First-principles data

## freestanding HfO2 membrane with (111) faces and 5 cation layers, derived from the monoclinic P21/c polymorph, with 6 H2O taken up on each face per 49 Å² cell
LDA on r2SCAN+rVV10 geometries results
remark: not checked against measurements; some molecules are loosely bound and turn easily; sensitive to the arrangement of H
magnitude of the vacuum-level offset between the two faces: 0.01 eV

## a free-standing (100) film of 6 cation layers cut from antipolar orthorhombic (Pbca) ZrO2, indexed on a 10.1 × 5.3 × 5.1 Å cell, with 1 NH3 taken up on each face per 27 Å² cell
r2SCAN on r2SCAN+rVV10 geometries results
remark: not checked against measurements; sensitive to the arrangement of H
magnitude of the vacuum-level offset between the two faces: 0.01 eV

## freestanding Hf0.5Zr0.5O2 membrane with (-101) faces and 8 cation layers, derived from the monoclinic P21/c polymorph, Hf and Zr in alternate planes, with 3 HF taken up on each face per 35 Å² cell
r2SCAN on r2SCAN+rVV10 geometries results
remark: not checked against measurements; sensitive to the arrangement of H
magnitude of the vacuum-level offset between the two faces: 0.00 eV